DFT results

r2SCAN-D4/SMD//B3LYP-D4 predicts that the aqueous cleavage of the In-O bond of InCl2(H2O)-OIn(OH)2(H2O) (a cluster model of In2O3) by H2O2 (keeping its O-O bond) (3 further explicit waters, etchant at 1 mol/L, a path on which the metal first binds the new group) (remark: this method missed its lab check; includes the metal's uptake of water; the metal may hold too few waters; forms with a further bridge, which can be much lower, were left out) has a ΔG of the reactant complex vs. separated reactants (25 °C) of -58.8 kJ mol⁻¹, a free energy of the In–O bond-forming transition state TS1 relative to the isolated reactants at 25 °C of -45.9 kJ mol⁻¹, a free energy of intermediate 1 (bond not yet cleaved, new ligand other than water bound to the metal) at 25 °C with respect to the separated reactants of -63.5 kJ mol⁻¹, a relative Gibbs energy ΔG of INT2 (bond uncleaved, incoming non-water group bound to the metal, 25 °C, separated reactants as zero) of -62.4 kJ mol⁻¹, a Gibbs free energy of TS3 (In-O bond cleavage) relative to the separated reactants at 25 °C of -29.9 kJ mol⁻¹ and a relative Gibbs energy of the post-reaction complex (25 °C, separated reactants as zero) of -43.0 kJ mol⁻¹.